First-principles data

PBE0-D3(BJ)/SMD//B3LYP-D4 with 12 explicit outer waters gives the aqueous equilibrium [Ru(C2H8N2)2(H2O)2]³⁺ ⇌ [Ru(C2H8N2)2(OH)(H2O)]²⁺ + H⁺ (ligand, in any protonation state: ethylenediamine) (remark: the same calculation in ωB97M-V/SMD missed its lab check; the method's mean absolute error on like measurements is 2.2 log units) a pKa at 25 °C of 0.5. ωB97M-V/SMD//B3LYP-D4 with 12 explicit outer waters gives the conversion of aqueous [Sn(NH2OH)(H2O)4]²⁺ to [Sn(NH2OH)(OH)(H2O)2]⁺ and H⁺ accompanied by loss of one H2O (ligand, in any protonation state: hydroxylamine) (remark: this method missed its lab check; the method's mean absolute error on like measurements is 1.6 log units) a pKa at 25 °C of 1.8 and a standard Gibbs energy of reaction at 25 °C of 10.2 kJ/mol. ωB97M-V/SMD//B3LYP-D4 with no outer waters and a literature proton hydration energy predicts that the loss of H⁺ from [Sn(C5H7O2)(H2O)2]⁺ to give [Sn(C5H7O2)(OH)(H2O)] in water (ligand, in any protonation state: acetylacetonate) (remark: this method missed its lab check; the method's mean absolute error on like measurements is 4.1 log units) has a pKa at 25 °C of 3.6 and a standard Gibbs energy of reaction at 25 °C of 20.4 kJ/mol. ωB97M-V/SMD//B3LYP-D4 with 12 explicit outer waters predicts that the aqueous equilibrium [Au(C2H3N3)(H2O)]⁺ ⇌ [Au(C2H3N3)(OH)] + H⁺ (ligand, in any protonation state: 1,2,4-triazole) (remark: this method missed its lab check; the method's mean absolute error on like measurements is 1.6 log units) has a pKa at 25 °C of 5.0 and a standard Gibbs energy of reaction at 25 °C of 28.8 kJ/mol. DLPNO-CCSD(T)/CBS//B3LYP-D4 plus ωB97M-V/SMD solvation with no outer waters and a literature proton hydration energy gives the loss of H⁺ from [Au(C2H9N2)(OH)]⁺ to give [Au(C2H8N2)(OH)] in water (ligand, in any protonation state: ethylenediamine) (remark: the same calculation in ωB97M-V/SMD missed its lab check; the method's mean absolute error on like measurements is 4.4 log units) a pKa at 25 °C of 7.9. r2SCAN-D4/SMD//B3LYP-D4 with no outer waters and a literature proton hydration energy gives the aqueous-phase conversion of [TeO(H3SiO4)(OH)4]⁻ to [TeO2(H3SiO4)(OH)3]²⁻ with release of H⁺ (ligand, in any protonation state: silicate) (remark: the same calculation in ωB97M-V/SMD missed its lab check; the method's mean absolute error on like measurements is 4.0 log units) a pKa at 25 °C of 14.4. r2SCAN-D4/SMD//B3LYP-D4 with no outer waters and a literature proton hydration energy gives the deprotonation of aqueous [In(C3H4N2)2(H2O)4]³⁺ to give [In(C3H4N2)2(OH)(H2O)3]²⁺ and H⁺ (ligand, in any protonation state: imidazole) (remark: the same calculation in ωB97M-V/SMD missed its lab check; the method's mean absolute error on like measurements is 4.0 log units) a pKa at 25 °C of -0.2. ωB97M-V/SMD//B3LYP-D4 with 12 explicit outer waters gives the dissociation of aqueous [Sn(C2H4NO2)(OH)3(H2O)] into H⁺ and [Sn(C2H4NO2)(OH)4]⁻ (ligand, in any protonation state: glycinate) (remark: this method missed its lab check; the method's mean absolute error on like measurements is 1.6 log units) a pKa at 25 °C of 3.9 and a standard Gibbs energy of reaction at 25 °C of 22.5 kJ/mol. LC-ωPBE-D3(BJ)/SMD//B3LYP-D4 with no outer waters and a literature proton hydration energy predicts that the reaction [Cr(C6H5O2)(H2O)4]²⁺ ⇌ [Cr(C6H4O2)(H2O)4]⁺ + H⁺ in aqueous solution (ligand, in any protonation state: catecholate) (remark: the same calculation in ωB97M-V/SMD missed its lab check; the method's mean absolute error on like measurements is 4.1 log units) has a pKa at 25 °C of -4.2. PBE0-D3(BJ)/SMD//B3LYP-D4 with no outer waters and a literature proton hydration energy gives the acid dissociation [Zn(C3H4N2)2(H2O)4]²⁺ ⇌ [Zn(C3H4N2)2(OH)(H2O)]⁺ + 2 H2O + H⁺ in water (ligand, in any protonation state: imidazole) (remark: the same calculation in ωB97M-V/SMD missed its lab check; the method's mean absolute error on like measurements is 4.1 log units) a pKa at 25 °C of 5.2. LC-ωPBE-D3(BJ)/SMD//B3LYP-D4 with no outer waters and a literature proton hydration energy gives the aqueous-phase conversion of [Fe(C10H12N2O8)(H2O)]⁻ to [Fe(C10H12N2O8)(OH)]²⁻ with release of H⁺ (ligand, in any protonation state: ethylenediaminetetraacetate) (remark: the same calculation in ωB97M-V/SMD missed its lab check; the method's mean absolute error on like measurements is 4.1 log units) a pKa at 25 °C of 14.2. PBE0-D3(BJ)/SMD//B3LYP-D4 with no outer waters and a literature proton hydration energy gives the loss of H⁺ from [Ba(NO3)(H2O)8]⁺ to give [Ba(NO3)(OH)(H2O)7] in water (ligand, in any protonation state: nitrate) (remark: the same calculation in ωB97M-V/SMD missed its lab check; the method's mean absolute error on like measurements is 4.1 log units) a pKa at 25 °C of 18.3. ωB97M-V/SMD//B3LYP-D4 with no outer waters and a literature proton hydration energy predicts that the dissociation of aqueous [Zr(C4H3O6)(OH)(H2O)3] into H⁺ and [Zr(C4H3O6)(OH)2(H2O)2]⁻ (ligand, in any protonation state: L-tartrate) (remark: this method missed its lab check; the method's mean absolute error on like measurements is 4.1 log units) has a pKa at 25 °C of 5.7 and a standard Gibbs energy of reaction at 25 °C of 32.4 kJ/mol. r2SCAN-D4/SMD//B3LYP-D4 with no outer waters and a literature proton hydration energy gives the dissociation of aqueous [Ge(C2O4)2(H2O)2] into H⁺ and [Ge(C2O4)2(OH)(H2O)]⁻ (ligand, in any protonation state: oxalate) (remark: the same calculation in ωB97M-V/SMD missed its lab check; the method's mean absolute error on like measurements is 4.0 log units) a pKa at 25 °C of -8.8. ωB97M-V/SMD//B3LYP-D4 with 12 explicit outer waters plus a DLPNO-CCSD(T) correction found without them gives the aqueous reaction [Ru(C2H7NO)(H2O)4]2+ + H2O ⇄ [Ru(C2H7NO)(OH)(H2O)4]+ + H+ (ligand, in any protonation state: ethanolamine) (remark: the same calculation in ωB97M-V/SMD missed its lab check; the method's mean absolute error on like measurements is 1.9 log units) a pKa at 25 °C of 11.5. LC-ωPBE-D3(BJ)/SMD//B3LYP-D4 with no outer waters and a literature proton hydration energy predicts that the aqueous equilibrium [Mn(CH2N5)(H2O)5]⁺ ⇌ [Mn(CH2N5)(OH)(H2O)4] + H⁺ (ligand, in any protonation state: 5-aminotetrazolate) (remark: the same calculation in ωB97M-V/SMD missed its lab check; the method's mean absolute error on like measurements is 4.1 log units) has a pKa at 25 °C of 14.6. ωB97M-V/C-PCM//B3LYP-D4 with no outer waters and a literature proton hydration energy predicts that the acid dissociation [Sc(C6H5O2)(H2O)6]²⁺ ⇌ [Sc(C6H4O2)(H2O)4]⁺ + 2 H2O + H⁺ in water (ligand, in any protonation state: catecholate) (remark: the same calculation in ωB97M-V/SMD missed its lab check) has a pKa at 25 °C of -4.6. PBE0-D3(BJ)/SMD//B3LYP-D4 with 12 explicit outer waters predicts that the loss of H⁺ from [Mg(C3H3O4)(H2O)4]⁺ to give [Mg(C3H2O4)(H2O)4] in water (ligand, in any protonation state: malonate) (remark: the same calculation in ωB97M-V/SMD missed its lab check; the method's mean absolute error on like measurements is 2.2 log units) has a pKa at 25 °C of 4.6. LC-ωPBE-D3(BJ)/SMD//B3LYP-D4 with no outer waters and a literature proton hydration energy gives the aqueous speciation reaction [Ca(C2O4)(H2O)6] + H2O = [Ca(C2O4)(OH)(H2O)6]^- + H^+ (ligand, in any protonation state: oxalate) (remark: the same calculation in ωB97M-V/SMD missed its lab check; the method's mean absolute error on like measurements is 4.1 log units) a pKa at 25 °C of 22.5. ωB97M-V/SMD//B3LYP-D4 with 12 explicit outer waters gives the deprotonation of aqueous [Co(C6H5N3)(H2O)5]³⁺ to give [Co(C6H5N3)(OH)(H2O)4]²⁺ and H⁺ (ligand, in any protonation state: benzotriazole) (remark: this method missed its lab check; the method's mean absolute error on like measurements is 1.6 log units) a pKa at 25 °C of 0.6 and a standard Gibbs energy of reaction at 25 °C of 3.3 kJ/mol. ωB97M-V/SMD//B3LYP-D4 with 12 explicit outer waters plus a DLPNO-CCSD(T) correction found without them gives the aqueous equilibrium [Sc(H3SiO4)(H2O)5]²⁺ ⇌ [Sc(H3SiO4)(OH)(H2O)4]⁺ + H⁺ (ligand, in any protonation state: silicate) (remark: the same calculation in ωB97M-V/SMD missed its lab check; the method's mean absolute error on like measurements is 1.9 log units) a pKa at 25 °C of 2.7. ωB97M-V/SMD//B3LYP-D4 with 12 explicit outer waters gives the aqueous equilibrium [Sr(C3H2O4)(H2O)7] ⇌ [Sr(C3H2O4)(OH)(H2O)5]⁻ + H2O + H⁺ (ligand, in any protonation state: malonate) (remark: this method missed its lab check; the method's mean absolute error on like measurements is 1.6 log units) a pKa at 25 °C of 13.7 and a standard Gibbs energy of reaction at 25 °C of 78.2 kJ/mol. DLPNO-CCSD(T)/CBS//B3LYP-D4 plus ωB97M-V/SMD solvation with no outer waters and a literature proton hydration energy gives the deprotonation of aqueous [Au(C6H5N3)(H2O)3]³⁺ to give [Au(C6H5N3)(OH)(H2O)2]²⁺ and H⁺ (ligand, in any protonation state: benzotriazole) (remark: the same calculation in ωB97M-V/SMD missed its lab check; the method's mean absolute error on like measurements is 4.4 log units) a pKa at 25 °C of -19.6. r2SCAN-D4/SMD//B3LYP-D4 with 12 explicit outer waters gives the aqueous equilibrium [Ni(C10H12N2O8)(H2O)]²⁻ ⇌ [Ni(C10H12N2O8)(OH)]³⁻ + H⁺ (ligand, in any protonation state: ethylenediaminetetraacetate) (remark: the same calculation in ωB97M-V/SMD missed its lab check; the method's mean absolute error on like measurements is 2.6 log units; a species may have a lower form) a pKa at 25 °C of 12.7.